{"compound": "alpha-Al2O3", "system": "Pt_Al, net charge -3, off-centre Pt in the optimised geometry", "method": "r2SCAN", "on-site force constant of Pt along the softest direction [eV/Å²]": 9.9, "on-site force constant of Pt along the intermediate principal axis [eV/Å²]": 16.4, "Pt self-force constant along the stiffest principal axis [eV/Å²]": 38.5}